Calculated properties

Cr2NiRh5 [I4/mmm] by r²SCAN => abs. cross section per particle volume (small sphere in water, 400–700 nm) 8.6 μm²/μm³, abs. cross section per particle volume (small sphere in water, 700–1350 nm) 3.1 μm²/μm³
CaYPdAu [Amm2] by r²SCAN => abs. cross section per particle volume (small sphere in water, 400–700 nm) 26 μm²/μm³, abs. cross section per particle volume (small sphere in water, 700–1350 nm) 6.7 μm²/μm³
Ti4CoNiP2 [#6] by r²SCAN => abs. cross section per particle volume (small sphere in water, 400–700 nm) 12 μm²/μm³, abs. cross section per particle volume (small sphere in water, 700–1350 nm) 5.4 μm²/μm³
filled skutterudite YFe4P12 by r²SCAN => abs. cross section per particle volume (small sphere in water, 400–700 nm) 5.3 μm²/μm³, abs. cross section per particle volume (small sphere in water, 700–1350 nm) 0.86 μm²/μm³
Sc2CuAg3 [#99] by r²SCAN => abs. cross section per particle volume (small sphere in water, 400–700 nm) 19 μm²/μm³, abs. cross section per particle volume (small sphere in water, 700–1350 nm) 7.1 μm²/μm³
CaAu3Al7 [R-3c] by r²SCAN => abs. cross section per particle volume (small sphere in water, 400–700 nm) 11 μm²/μm³, abs. cross section per particle volume (small sphere in water, 700–1350 nm) 4.9 μm²/μm³
VMnAs [P4/nmm] by r²SCAN => abs. cross section per particle volume (small sphere in water, 400–700 nm) 16 μm²/μm³, abs. cross section per particle volume (small sphere in water, 700–1350 nm) 4.0 μm²/μm³
cobalt dioxide [#60] by r2SCAN+U => abs. cross section per particle volume (small sphere in water, 400–700 nm) 12 μm²/μm³, abs. cross section per particle volume (small sphere in water, 700–1350 nm) 5.5 μm²/μm³